Calculated properties

Within DFT (PBE), LiCu3Al4O8 (C2) (remark: doubtful) is found to have a hole effective mass m_h* harmonically averaged over directions of 6.005 m₀.

Cd5Zn2SSe6 (R3m) (+3% biaxial strain in the (10-10) plane) was studied in DFT (PBEsol), where its hole effective mass m_h* harmonically averaged over directions equals 0.164 m₀, its elastic strain energy equals 11.79 meV atom⁻¹ and its average in-plane normal stress (+ tensile, − compressive) equals 2.400 GPa.

WMoS2Se2 (P-6m2) was studied in DFT (PBE), where its hole effective mass m_h* harmonically averaged over directions equals 0.753 m₀.

Within DFT (PBEsol), SrPbZr2O6 (Pmm2) (on the lattice of CaPbZr2O6) (remark: doubtful) is found to have a hole effective mass m_h* harmonically averaged over directions of 1.981 m₀.

ordered AlP0.125As0.875 (Pm) was studied in DFT (PBE), where its hole effective mass m_h* harmonically averaged over directions equals 0.241 m₀.

Within DFT (LDA), Pb2PTaO6 (Amm2) is found to have a hole effective mass m_h* harmonically averaged over directions of 0.789 m₀.

ordered Ge1.5Si1.5N4 (Pm) (-0.5% uniaxial strain along [001]) was studied in PBEsol+D3(BJ), where its hole effective mass m_h* harmonically averaged over directions equals 1.162 m₀.

Within r²SCAN+rVV10, ordered MoS0.5Te1.5 (Imm2) (-0.5% biaxial strain in the (010) plane) (remark: doubtful) is found to have a hole effective mass m_h* harmonically averaged over directions of 1.544 m₀.

Within PBE+D3(BJ), Mo2SSe2Te (P-3m1) is found to have a hole effective mass m_h* harmonically averaged over directions of 2.127 m₀.

Within LAK, BiSbAs2O10 (P-1) is found to have a hole effective mass m_h* harmonically averaged over directions of 2.556 m₀.

Within GFN1-xTB (tight binding), SnSi5C6 (Cm) is found to have a hole effective mass m_h* harmonically averaged over directions of 0.774 m₀, a Hill shear modulus of 123.3 GPa, a modulus of elasticity (Hill average) of 305.5 GPa, a Hill-averaged Poisson ratio of 0.239 and an empirical-model Hv of 18.62 GPa.

Within DFT (LDA), SnSSe (Cc) (-0.8% uniaxial strain along [010]) (remark: doubtful) is found to have a hole effective mass m_h* harmonically averaged over directions of 0.490 m₀.

Within GLLB-SC, ordered Hf0.75Zr0.25O2 (I-42m) (remark: doubtful) is found to have a hole effective mass m_h* harmonically averaged over directions of 1.199 m₀.

Within DFT (PBE), rock-salt MgS (+2% biaxial strain in the (001) plane) is found to have a hole effective mass m_h* harmonically averaged over directions of 0.527 m₀.

Y2InGaO6 (P-6m2) was studied in DFT (PBEsol), where its hole effective mass m_h* harmonically averaged over directions equals 1.156 m₀.

NaCl-type KBr (at 3 GPa) was studied in PBE+D3, where its hole effective mass m_h* harmonically averaged over directions equals 1.147 m₀.

Within DFT (PBE), cubic KCdF3 (Pm-3m) (remark: doubtful) is found to have a hole effective mass m_h* harmonically averaged over directions of 0.958 m₀.

Within DFT (PBEsol), GaVC2 (P63mc) is found to have a hole effective mass m_h* harmonically averaged over directions of 0.507 m₀.

TiO2 (P3121) (on the lattice of SnO2) was studied in DFT (PBE) (remark: doubtful), where its hole effective mass m_h* harmonically averaged over directions equals 2.180 m₀. In experiments on unstrained TiO2 (anatase, I41/amd), the hole mass is 0.8 m_e (298 K).

Within DFT (LDA), spinel MgGa2O4 (-3% biaxial strain in the (001) plane) (remark: doubtful) is found to have a hole effective mass m_h* harmonically averaged over directions of 1.402 m₀.

VI2 (P-3m1) was studied in DFT (LDA), where its hole effective mass m_h* harmonically averaged over directions equals 1.331 m₀, its Hill shear modulus equals 14.11 GPa, its modulus of elasticity (Hill average) equals 35.46 GPa, its elastic constant C11 equals 70.30 GPa, its elastic constant C12 equals 19.95 GPa and its elastic constant C13 equals 11.33 GPa.

Within rev-vdW-DF2, ZrSn2S6 (C2/m) (-2.25% biaxial strain in the (001) plane) (remark: doubtful) is found to have a hole effective mass m_h* harmonically averaged over directions of 0.636 m₀.

Within DFT (r2SCAN), SnWO5 (Cc) (-1% uniaxial strain along [010]) (remark: doubtful) is found to have a hole effective mass m_h* harmonically averaged over directions of 7.590 m₀.

Within DFT (r2SCAN), Cs2CO3 (P63/mcm) is found to have a hole effective mass m_h* harmonically averaged over directions of 2.134 m₀.